Simulation summary

With r²SCAN+rVV10, we obtain for HCHO adsorbed on fluorinated monoclinic HfO2(-111), with 18.3 F per nm² (coverage 0.76 per nm², intact) (remark: not checked against measurements; the surface is metastable, as it has a lower form; a bond of the surface opens) an adsorption energy (negative if bound) of -1.02 eV.
With optB88-vdW//rev-vdW-DF2, we obtain for CH3CH2CH adsorbed on the Ni(111) surface (remark: the same calculation in rev-vdW-DF2 missed its lab check) a formation energy (against CH4(g) and H2(g)) of 1.89 eV.
With r²SCAN+rVV10, we obtain for the reaction C2H5O* + H2 → EtOH + H* at a full inhibitor layer of ethanol (bound by EtOH + OH* → C2H5O* + H2O; 5.6 per nm²) on Cu2O(100) with a bridging OH density of 5.6 nm⁻², as a model of the native oxide on Cu (lateral cell area: 1.43 nm²) a H-O distance at the transition state (a bond that the reaction forms) of 1.57 Å, a H-Cu distance at the transition state (a bond that the reaction forms) of 1.64 Å, a H-H distance at the transition state (a bond that the reaction breaks) of 0.86 Å, a O-Cu distance at the transition state (a bond that the reaction breaks, shorter of two) of 1.82 Å, a O-Cu distance at the transition state (a bond that the reaction breaks, longer of two) of 2.40 Å and a lower bound on the transition state's imaginary frequency of 168 cm-1.
With r2SCAN, we obtain for 3C-SiC (space group F-43m) doped with 1.5×10²¹ cm⁻³ Bi occupying 3.12% of the C sites (periodic dopants in the neutral charge state, lattice vectors of the r2SCAN-relaxed undoped host, spin-orbit effects omitted) (remark: not checked against measurements; the mass is rough, as the band is strongly mixed) a band velocity relative to the undoped band's (corrected for the array's band folding, at the Fermi surface) of 1.03.
With r²SCAN on r²SCAN+rVV10 geometries, we obtain for the reaction P=O + HF → P(F)-OH of one molecule with one P=O bond in phosphosilicate glass with one P to eight Si (modelled as Si32P4O74) (at one 1.46 Å bond picked as typical, with the attacked P bonded to 4 O, and the double bond's O to 1 P) (remark: the same calculation in r2SCAN+rVV10 missed its lab check on reaction energies; the glass is a bond-switching model) a reaction energy (from the free gas and the empty glass, negative if favourable) of 0.04 eV.
With ωB97M-V/SMD//B3LYP-D4 with 12 explicit outer waters, we obtain for [Fe(C4H4O6)(H2O)4]⁺ in aqueous solution (octahedral, sextet, ligand bound by 1 alcohol O and 1 carboxyl O, protonated at alcohol O and carboxyl O; ligand, in any protonation state: L-tartrate) a total intrinsic atomic orbital charge on the outer waters of 0.47 e.
Calculations on gaseous Co(OSi(OH)3)(CO)2 with ωB97M-V//ωB97X-D3(BJ) yield an energy of the singlet relative to the triplet of 39.2 kJ/mol.
With transition-state theory on HSE06-D3(BJ)//r²SCAN+rVV10, we obtain for the reaction OH* + MeSH → SMe* + H2O (MeSH = methanethiol) on amorphous SiO2 with 4.1 OH per nm² (1.45 nm² cell, gas at 10 Pa) (remark: not checked against measurements; one patch of a glass that a learned potential made; the reference surface relaxed to a lower form; the slab has a lower form) a Arrhenius activation energy of desorption of the gaseous product (250 °C) of 0.27 eV and a log10 of the rate constant of desorption of the gaseous product in s⁻¹ (250 °C) of 12.5.
With HSE06 (partly with r²SCAN force constants) + T-matrix and Boltzmann transport, we obtain for a La substitutional on Zn (LaZn) in B4 ZnO (1E20 defects/cc, defect charge +1, free-carrier scattering off) (remark: the same calculation in r2SCAN missed its lab check on dopants that give free carriers; the defect's scattering is probably a little low; the longest shear waves are probably too slow) a mean phonon-defect scattering rate from the force-constant change alone (0.5 THz) of 0.17 ns⁻¹ and a mean phonon-defect scattering rate from the force-constant change alone (1 THz) of 2.4 ns⁻¹.
With transition-state theory on ωB97M(2)//PBE0-D3(BJ) with Lindemann falloff, we obtain for the gas-phase reaction Al(iPr-amd)(C2H5)2 → AlH(iPr-amd)(C2H5) + C2H4 (iPr-amd: N,N'-diisopropylacetamidinate) (remark: the same calculation in ωB97M-V missed its lab check on main-group rates) a log10 of the rate constant in s⁻¹ (300 °C, in 100 Pa of N2) of -7.4.
Calculations on gaseous TiCl2(NH3)⁺ (doublet, cation of: amminedichlorotitanium) with ωB97X-D3(BJ) yield a Ti-Cl distance (center to ligand) of 2.151 Å, a Ti-N distance of 2.160 Å, a Cl-Ti-Cl angle of 128 degrees and a Cl-Ti-N angle of 108 degrees.
With r²SCAN+rVV10, we obtain for a W interstitial (W_{i}) in GeAsSe (space group Pnna) (remark: this charge state isn't settled) a distance from the W atom to its nearest neighbour, Se (charge -3) of 2.33 Å.